First-principles data

Crystal  Symmetry  Case  Method  Remark  Calculated bandgap energy [eV]  experiment
KNaTa2O6  Amm2  under biaxial strain of +1.5% in the (001) plane  DFT (LDA)  -  2.02  -
Ba2ScBiO6  Fm-3m  -  DFT-PBEsol  -  1.87  -
Mg2Sc6O  Fm-3m  (110)-plane biaxial strain: -4.5%, cell clamped out of plane  DFT (r2SCAN)  -  0.00  -
Hf2Br5Cl  Amm2  -  r2SCAN+D3(BJ)  -  0.22  -
Mn2FeSn  P4/mmm  constrained to the Mn2FeGe lattice  DFT (r2SCAN)  doubtful: it relaxed to a cell whose proportions differ from the given one's by over 8%  0.00  -
thiourea  P2_1/c  pressurized to 2 GPa  HISS  -  5.91  -
ScRuAl5  P4/mmm  -  DFT-PBEsol  -  0.00  -
Te2O3F2  P-1  -  OFR2  -  3.39  -
CH4N2O  P21212  -  TASK  -  6.73  -
Ti2Cu2WRu3  P4mm  -  rev-vdW-DF2  -  0.00  -
La4Pt3Zn  Pmm2  -  vdW-DF-cx  -  0.00  -
C8H9NOS  P-1  at 4.5 GPa  SCAN+rVV10  -  3.54  -
MgHgZn2Te4  Amm2  -  hybrid DFT (HSE06)  -  1.35  -
Mn2Ir3Ge  P6_3/mmc  -  hybrid DFT (HSE06)  not the ground state  0.00  -
GeSnC  I4_1md  -  HSE12  -  0.00  -
Ba6TiO8  Fm-3m  -  GW (G0W0 from HSE06)  -  3.53  -
Sc2Sn  P4/nmm  -  hybrid DFT (HSE06)  -  0.00  -
orthorhombic strontium stannate  Pnma  sheared by +5.4% between the [001] and [010] axes  GW (G0W0 from r2SCAN)  -  3.89  unstrained SrSnO3 (perovskite, Pnma): optical gap 4.06 eV
W2CrSe4Te2  P3m1  pressurized to 8 GPa  DFT (r2SCAN)  -  0.69  -
La8P2Te4SeS  C2/m  -  DFT-PBEsol  -  0.00  -
disodium cyanamide  C2/m  (001)-plane biaxial strain: +2%, cell clamped out of plane  SCAN0  -  4.97  -
manganese aluminum  Pm-3m  -0.75% uniaxial strain parallel to [111]  TM  -  0.00  -
Y8Te3  R-3m  pressurized to 4 GPa  DFT-PBEsol  -  0.00  -
Zn2AlPN4  I-4  -  RS-DDH  -  4.71  -
FeIrMnGa  F-43m  -  hybrid DFT (HSE06)  -  0.00  -
In3Al3As4P2  Cm  pressurized to 1 GPa  GW (G0W0 from r2SCAN)  -  1.82  -
Ti2AlC MAX phase  P6_3/mmc  under biaxial strain of +4.5% in the (10-10) plane  hybrid DFT (HSE06)  -  0.00  unstrained Ti2AlC (MAX phase, P63/mmc): band gap 0 eV (a metal, no gap)
BiIn2YTe6  Cm  -  r2SCAN+D3(BJ)  -  0.50  -
Pb3ZnTaNbO9  P3m1  -  hybrid DFT (HSE06)  -  4.20  -
MgNi2O3  C2/m  -  DFT (r2SCAN)  doubtful  1.50  -
Al2NP  R3m  pressurized to 6 GPa  LC-ωPBE  doubtful  5.14  -
WMo2S6  -  nanosheet, +3% equibiaxial in-plane strain  GW (G0W0 from r2SCAN)  -  1.95  -